DFT results

HSE06 on r2SCAN geometries predicts that an O atom (bonded to 2 In and 1 Ga; 2.85 Å from the defect) at an O vacancy holding one H (charge +1; as H on metal; the missing O was bonded to 2 In and 1 Ga; nearest metals In at 2.0 Å, In at 2.2 Å, Ga at 2.9 Å, Ga at 3.1 Å and Zn at 3.2 Å) in low-density amorphous InGaZnO4 (5.53 g/cm³) (remark: such values missed their lab check; a learned potential made the glass) has a ¹⁷O quadrupole coupling C_Q (eQV_zz/h) of 4.91 MHz.